Calculated properties

SrBaSeTe (#160) was studied in r²SCAN, where its electron band mass equals 0.39 m_e.
Within HSEsol, Pb4CdTe5 (#139) is found to have an electron band mass of 0.16 m_e.
silicon(IV) selenide (#164) was studied in PBEsol+D3(BJ), where its electron band mass equals 0.33 m_e.
SrHSeBr (P63mc) was studied in PBEsol, where its electron band mass equals 0.43 m_e.
Within r2SCAN+D3(BJ), C14H4Te12 (P21) (remark: doubtful) is found to have an electron band mass of 2.30 m_e.
Within rVV10, C14H24Sn2 (#12) (remark: doubtful) is found to have an electron band mass of 2.29 m_e.
As2S2Se (#160) (+0.5% biaxial strain in the (0001) plane) was studied in HSE06+D3, where its electron band mass equals 0.19 m_e.
orthorhombic dibismuth triselenide (-0.75% uniaxial strain along [010]) was studied in r²SCAN, where its electron band mass equals 0.29 m_e. Experiment gives unstrained Bi2Se3 (R-3m) an electron mass of 0.155 m_e.
Within r²SCAN, Al4Au3AgO8 (#166) is found to have an electron band mass of 0.63 m_e.
hafnium(IV) oxide (#31) was studied in r²SCAN (remark: doubtful), where its electron band mass equals 1.12 m_e.
Within r2SCAN+D4, C7H7FO4 (#2) (remark: doubtful) is found to have an electron band mass of 4.15 m_e.
RnF3 (#14) was studied in r2SCAN+D3(BJ), where its electron band mass equals 1.42 m_e.